Calculated properties

crystal & case & theory & remark & result \\
\hline
Ni–I bond cleavage in adsorbed NiI, leaving Ni* and I*, on Ni$_{2}$Al$_{3}$(10-11) with Al termination & - & optB88-vdW//rev-vdW-DF2 & the same calculation in rev-vdW-DF2 missed its lab check & E$_{a}$ from the adsorbed reactant 0.37 eV \\
reaction Ir(C2H4)2(acac)* → Ir(C2H4)(acac)* + C2H4* on Ir(111) precovered with 15.5 Zn per nm² & 1.61 nm² cell, acac: acetylacetonate & RPBE//rev-vdW-DF2 & the reactant is unbound in this method, so this means little & E$_{a}$ from the adsorbed reactant 1.46 eV \\
*CH$_{2}$N → *HCN + *H over Pt(111) & - & optB88-vdW//rev-vdW-DF2 & the same calculation in rev-vdW-DF2 missed its lab check & E$_{a}$ from the adsorbed reactant 1.20 eV \\
dissociation of adsorbed H$_{2}$ into 2 H adatoms on Mo(321) with CO preadsorbed at 9.0 nm⁻² & slab area 1.11 × 10⁻¹⁴ cm² per cell & optB88-vdW//rev-vdW-DF2 & the same calculation in rev-vdW-DF2 missed its lab check on clean surfaces' barriers; the layer has a lower arrangement that the search missed; the search may have missed a lower arrangement of the layer & E$_{a}$ from the adsorbed reactant 0.40 eV; transition-state energy relative to the gas-phase reactant 0.14 eV; transition-state energy relative to that on the clean surface, both referenced to the gas phase 0.49 eV \\
reaction NiCp(NO)* → Ni(NO)* + (Cp)* on Al/Ni-terminated NiAl(110) precovered with 22.4 Ni per nm² & slab area 0.94 × 10⁻¹⁴ cm² per cell & optB88-vdW//rev-vdW-DF2 & the same calculation in rev-vdW-DF2 missed its lab check on clean surfaces' barriers; the surface itself rearranges; the layer rearranges into a higher form than its reference, and a lower one may exist; an adsorbed state may be short-lived; only an estimate, as no saddle converged & E$_{a}$ from the adsorbed reactant 0.45 eV \\
reaction Ru(dmpd)2* → Ru(dmpd)* + dmpd* on Ru(10-15) precovered with 5.9 O per nm² & 1.69 nm² cell, dmpd: 2,4-dimethylpentadienyl & RPBE//rev-vdW-DF2 & the layer rearranges into a higher form than its reference, and a lower one may exist; the search may have missed a lower arrangement of the layer; only an estimate, as no saddle converged; DFT didn't follow the whole path; the reactant is unbound in this method, so this means little; the top lies below the separated reactants or products & E$_{a}$ from the adsorbed reactant -0.05 eV \\
Al(CH$_{3}$)$_{2}$Cl* dissociation to Al(CH$_{3}$)$_{2}$* and Cl* on the Al/Co-terminated CoAl(110) surface at a preadsorbed Al coverage of 14.3 nm⁻² & slab area 0.91 × 10⁻¹⁴ cm² per cell & rev-vdW-DF2 & this method missed its lab check on clean surfaces' barriers; it may split as it lands; further bonds break past the saddle & E$_{a}$ from the adsorbed reactant 0.22 eV \\
reaction Ti(CH3)2Cp2* → Ti(cyclo[CCHCHCHCH])(CH3)2(Cp)* + H* on Si-terminated C54-TiSi2(111) precovered with 13.2 H per nm² & slab area 1.82 × 10⁻¹⁴ cm² per cell & r²SCAN+rVV10//rev-vdW-DF2 & the same calculation in rev-vdW-DF2 missed its lab check on clean surfaces' barriers; the surface itself rearranges; the layer rearranges into a lower form than its reference; the layer has a lower arrangement that the search missed; counts from the reactant's rearranged layer; the top may be too high, as its layer is in a higher form than the reactant's; the search may have missed a lower arrangement of the layer; may include a further rebuilding of the surface & E$_{a}$ from the adsorbed reactant 1.75 eV \\
reaction Rh(EtCp)(cod)* → Rh(cyclo[CH2CH2CHCHCH2CHCHCH])(EtCp)* + H* on Rh(211) & cod: 1,5-cyclooctadiene & r²SCAN+rVV10//rev-vdW-DF2 & the same calculation in rev-vdW-DF2 missed its lab check; an adsorbate's ring lies on the surface, and has nearly left its metal; the slab's lower magnetic state isn't used & E$_{a}$ from the adsorbed reactant 0.53 eV \\
surface reaction SiBr$_{3}$Cl(a) → SiBr$_{3}$(a) + Cl(a) on the Si termination of hexagonal MoSi$_{2}$(10-11) & - & rev-vdW-DF2 & this method missed its lab check; the surface itself rearranges & E$_{a}$ from the adsorbed reactant 0.83 eV; transition-state energy relative to the gas-phase reactant 0.31 eV \\
Si$_{2}$H$_{6}$* splitting into 2 SiH$_{3}$* on Si-terminated Mo$_{3}$Si(110) precovered with 5.9 I per nm² & slab area 1.35 × 10⁻¹⁴ cm² per cell & optB88-vdW//rev-vdW-DF2 & the same calculation in rev-vdW-DF2 missed its lab check on clean surfaces' barriers; it may split as it lands; the layer rearranges into a higher form than its reference, and a lower one may exist & E$_{a}$ from the adsorbed reactant 1.97 eV \\
CCHCHCHCCC* → CCHCHCHC* + C2* on Al/Ru-terminated RuAl(110) & - & rev-vdW-DF2 & this method missed its lab check & E$_{a}$ from the adsorbed reactant 0.66 eV \\
the reaction TaF5* → TaF4* + F* on Al-terminated Al3Ta(110) precovered with 2.9 C2H5 per nm² & 1.4 nm² cell & RPBE//rev-vdW-DF2 & - & E$_{a}$ from the adsorbed reactant 0.03 eV; E$_{a}$,rev (from separately adsorbed products) 0.23 eV; transition-state energy relative to the gas-phase reactant -0.62 eV; transition-state energy relative to that on the clean surface, both referenced to the gas phase 0.19 eV \\
reaction AlH(N(CH3)2)2* → Al(N(CH3)2)2* + H* on Al-terminated D023-ZrAl3(110) & - & optB88-vdW//rev-vdW-DF2 & the same calculation in rev-vdW-DF2 missed its lab check & E$_{a}$ from the adsorbed reactant 0.40 eV; transition-state energy relative to the gas-phase reactant -2.62 eV \\
*CoH(PF$_{3}$)$_{4}$ decomposition to *CoH(PF$_{3}$)$_{3}$ + *PF$_{3}$ over the Si-terminated (111) facet of CoSi$_{2}$ already covered by 4.7 I adatoms per nm² & slab area 1.49 × 10⁻¹⁴ cm² per cell & rev-vdW-DF2 & this method missed its lab check on clean surfaces' barriers; only an estimate, as no saddle converged & E$_{a}$ from the adsorbed reactant 1.92 eV; transition-state energy relative to the gas-phase reactant 1.44 eV; transition-state energy relative to that on the clean surface, both referenced to the gas phase 0.35 eV \\
CH$_{3}$CH(CH$_{3}$)NH$_{2}$* → CH$_{3}$CH(CH$_{3}$)NH* + H* on Al/Cu-terminated η2-CuAl(001) (axes b < c < a) & - & r²SCAN+rVV10//rev-vdW-DF2 & the same calculation in rev-vdW-DF2 missed its lab check & E$_{a}$ from the adsorbed reactant 1.26 eV; transition-state energy relative to the gas-phase reactant -0.28 eV \\
reaction Co(tmeda)Cl2* → Co(CH3N(CH2)CH2CH2N(CH3)CH3)Cl2* + H* on Co/Si-terminated CoSi(100) precovered with 5.1 CH3 per nm² & 1.56 nm² cell, tmeda: tetramethylethylenediamine & RPBE//rev-vdW-DF2 & the barrier may be too low, as DFT didn't follow the whole path; the reactant is unbound in this method, so this means little & E$_{a}$ from the adsorbed reactant 1.59 eV \\
the reaction SiH3OC(CH3)(CHC(CH3)(O))* → SiH2OC(CH3)(CHC(CH3)(O))* + H* on Ni/Si-terminated NiSi(010) (axes b < a < c) & - & optB88-vdW//rev-vdW-DF2 & the same calculation in rev-vdW-DF2 missed its lab check; a lower, chelated state may have been missed; the barrier may be too low, as DFT didn't follow the whole path & E$_{a}$ from the adsorbed reactant 0.14 eV \\
cyclo[CCHCH$_{2}$CHCHCHCHCH]* → cyclo[CCCH$_{2}$CHCHCHCHCH]* + H* on Al/Cu-terminated θ-CuAl$_{2}$(101) & - & r²SCAN+rVV10//rev-vdW-DF2 & the same calculation in rev-vdW-DF2 missed its lab check & E$_{a}$ from the adsorbed reactant 1.22 eV \\